[PBEsol] YSc2 (P-3m1, trigonal), Zr_Y defect, 1 in 9: density of states N(E) averaged over approximately EF ± 0.4 eV = 1.633 states/eV per atom